Computed values

| Crystal | Space group | Method | Result |
|---|---|---|---|
| PaCsSb₂ | R-3m, rhombohedral | r2SCAN+rVV10 | field gradient Vzz (Sb) 5.49 ×10²¹ V/m²; field gradient's asymmetry (Sb) 0.00; quadrupole coupling size (Sb) 72.1 MHz; highest NQR line (Sb) 21.6 MHz |
| KMnInBr4 | P21/m | r2SCAN+U+rVV10 | field gradient Vzz (K) -0.83 ×10²¹ V/m²; field gradient's asymmetry (K) 0.96; quadrupole coupling size (K) 1.21 MHz; highest NQR line (K) 0.693 MHz; field gradient Vzz (Mn) 1.52 ×10²¹ V/m²; field gradient's asymmetry (Mn) 0.42 |
| ZrMnCs₂Se₄ | Fddd, orthorhombic | r2SCAN+rVV10 | field gradient Vzz (Cs) 4.44 ×10²¹ V/m²; field gradient's asymmetry (Cs) 0.16; quadrupole coupling size (Cs) 0.368 MHz; highest NQR line (Cs) 0.079 MHz; field gradient Vzz (Mn) -3.05 ×10²¹ V/m²; field gradient's asymmetry (Mn) 0.04 |
| Cs₁₀Po₄S | I4/m, tetragonal | r2SCAN+rVV10 | field gradient Vzz (Po) 1.88 ×10²¹ V/m²; field gradient's asymmetry (Po) 0.88; field gradient Vzz (S) 0.038 ×10²¹ V/m²; field gradient's asymmetry (S) 0.00; quadrupole coupling size (S) 0.063 MHz; highest NQR line (S) 0.031 MHz |
| InCo₂Sc₃ | P4/mmm, tetragonal | r2SCAN | field gradient Vzz (Co) 1.92 ×10²¹ V/m²; field gradient's asymmetry (Co) 0.00; quadrupole coupling size (Co) 19.5 MHz; highest NQR line (Co) 4.19 MHz; field gradient Vzz (In) -7.70 ×10²¹ V/m²; field gradient's asymmetry (In) 0.00 |
| VNpRbO₆ | C2, monoclinic | r2SCAN+U | field gradient Vzz (Rb) -2.96 ×10²¹ V/m²; field gradient's asymmetry (Rb) 0.56; quadrupole coupling size (Rb) 9.56 MHz; highest NQR line (Rb) 5.02 MHz; field gradient Vzz (V) 5.88 ×10²¹ V/m²; field gradient's asymmetry (V) 0.48 |
| Y2NiPdAl4 | Amm2 | r2SCAN | field gradient Vzz (Ni) 3.04 ×10²¹ V/m²; field gradient's asymmetry (Ni) 0.30; quadrupole coupling size (Ni) 11.9 MHz; highest NQR line (Ni) 6.05 MHz; field gradient Vzz (Pd) 3.82 ×10²¹ V/m²; field gradient's asymmetry (Pd) 0.25 |
| Mn₂Ti₃Hf | P4/mmm, tetragonal | r2SCAN | field gradient Vzz (Hf) 2.47 ×10²¹ V/m²; field gradient's asymmetry (Hf) 0.00; quadrupole coupling size (Hf) 201 MHz; highest NQR line (Hf) 43.1 MHz; field gradient Vzz (Mn) 0.37 ×10²¹ V/m²; field gradient's asymmetry (Mn) 0.00 |
| GaInF₄ | C2/c, monoclinic | r2SCAN | field gradient Vzz (In) -4.71 ×10²¹ V/m²; field gradient's asymmetry (In) 0.27; quadrupole coupling size (In) 87.9 MHz; highest NQR line (In) 14.6 MHz; field gradient Vzz (Ga) -6.34 ×10²¹ V/m²; field gradient's asymmetry (Ga) 0.04 |
| Ti3Ga2Al3 | Pmmm | r2SCAN | field gradient Vzz (Ga) -5.53 ×10²¹ V/m²; field gradient's asymmetry (Ga) 0.67; quadrupole coupling size (Ga) 22.8 MHz; highest NQR line (Ga) 12.2 MHz |
| L10 Ni2FeGa | I4/mmm | r2SCAN | field gradient Vzz (Ni) -0.75 ×10²¹ V/m²; field gradient's asymmetry (Ni) 0.00; quadrupole coupling size (Ni) 2.92 MHz; highest NQR line (Ni) 1.46 MHz; field gradient Vzz (Fe) -0.87 ×10²¹ V/m²; field gradient's asymmetry (Fe) 0.00 |
| In₂SrLiCl₅ | Cmc2₁, orthorhombic | r2SCAN+rVV10 | field gradient Vzz (Li) 0.069 ×10²¹ V/m²; field gradient's asymmetry (Li) 0.10; quadrupole coupling size (Li) 0.067 MHz; highest NQR line (Li) 0.034 MHz; field gradient Vzz (Sr) 3.60 ×10²¹ V/m²; field gradient's asymmetry (Sr) 0.39 |
| Ta₂EuO₆ | P4/mmm, tetragonal | r2SCAN | field gradient Vzz (Eu) -1.26 ×10²¹ V/m²; field gradient's asymmetry (Eu) 0.00; quadrupole coupling size (Eu) 27.4 MHz; highest NQR line (Eu) 8.22 MHz; field gradient Vzz (Ta) -1.38 ×10²¹ V/m²; field gradient's asymmetry (Ta) 0.00 |
| Au2Zn4Ga | C2/m | r2SCAN | field gradient Vzz (Ga) 4.93 ×10²¹ V/m²; field gradient's asymmetry (Ga) 0.92; quadrupole coupling size (Ga) 20.4 MHz; highest NQR line (Ga) 11.5 MHz |
| Cs₂SeHI | P2₁/m, monoclinic | r2SCAN+rVV10 | field gradient Vzz (H) 1.69 ×10²¹ V/m²; field gradient's asymmetry (H) 0.01; quadrupole coupling size (H) 0.117 MHz; highest NQR line (H) 0.088 MHz; field gradient Vzz (Se) 43.4 ×10²¹ V/m²; field gradient's asymmetry (Se) 0.01 |
| Sn₃In₂Rh₆B₂ | P-62m, hexagonal | r2SCAN | field gradient Vzz (Rh) -6.93 ×10²¹ V/m²; field gradient's asymmetry (Rh) 0.61; field gradient Vzz (In) 9.73 ×10²¹ V/m²; field gradient's asymmetry (In) 0.00; quadrupole coupling size (In) 182 MHz; highest NQR line (In) 30.3 MHz |
| CaWO4 | I41/a | r2SCAN | field gradient Vzz (Ca) -1.27 ×10²¹ V/m²; field gradient's asymmetry (Ca) 0.00; quadrupole coupling size (Ca) 1.25 MHz; highest NQR line (Ca) 0.268 MHz; field gradient Vzz (W) 15.6 ×10²¹ V/m²; field gradient's asymmetry (W) 0.00 |
| TiCoTlS₃ | P2₁/m, monoclinic | r2SCAN | field gradient Vzz (Ti) -1.96 ×10²¹ V/m²; field gradient's asymmetry (Ti) 0.16; quadrupole coupling size (Ti) 11.7 MHz; highest NQR line (Ti) 2.50 MHz |
| Ag₄HfSc₅ | P4/mmm, tetragonal | r2SCAN | field gradient Vzz (Hf) 11.0 ×10²¹ V/m²; field gradient's asymmetry (Hf) 0.00; quadrupole coupling size (Hf) 900 MHz; highest NQR line (Hf) 193 MHz |
| Pd₆Ba₂SiAs | R-3m, rhombohedral | r2SCAN | field gradient Vzz (As) 1.41 ×10²¹ V/m²; field gradient's asymmetry (As) 0.00; quadrupole coupling size (As) 10.6 MHz; highest NQR line (As) 5.32 MHz |
| SnZnAgSc | Pmmm, orthorhombic | r2SCAN | field gradient Vzz (Zn) 2.63 ×10²¹ V/m²; field gradient's asymmetry (Zn) 0.40; quadrupole coupling size (Zn) 7.76 MHz; highest NQR line (Zn) 2.26 MHz; field gradient Vzz (Sn) 21.4 ×10²¹ V/m²; field gradient's asymmetry (Sn) 0.07 |
| Zr3SbS8 | R-3m | r2SCAN+rVV10 | field gradient Vzz (Zr) -0.74 ×10²¹ V/m²; field gradient's asymmetry (Zr) 0.91; quadrupole coupling size (Zr) 3.13 MHz; highest NQR line (Zr) 0.841 MHz; field gradient Vzz (Sb) -3.52 ×10²¹ V/m²; field gradient's asymmetry (Sb) 0.00 |
| IrRhFeV | I-4m2, tetragonal | r2SCAN | field gradient Vzz (V) 0.84 ×10²¹ V/m²; field gradient's asymmetry (V) 0.00; quadrupole coupling size (V) 1.06 MHz; highest NQR line (V) 0.227 MHz; field gradient Vzz (Fe) 1.83 ×10²¹ V/m²; field gradient's asymmetry (Fe) 0.00 |
| Ga₂In₂Ag | Ibam, orthorhombic | r2SCAN | field gradient Vzz (Ag) 2.69 ×10²¹ V/m²; field gradient's asymmetry (Ag) 0.22; field gradient Vzz (In) -3.83 ×10²¹ V/m²; field gradient's asymmetry (In) 0.63; quadrupole coupling size (In) 71.5 MHz; highest NQR line (In) 11.5 MHz |